Calculated properties

formula, symmetry, theory, remark, formation energy [eV per atom]
AlVO2Se2, Cmmm, TPSS, doubtful: it includes the strain energy of another functional's geometry, -1.38
WHfS4, P3m1, DFT-PBE, doubtful: it includes the strain energy of another functional's geometry, -1.04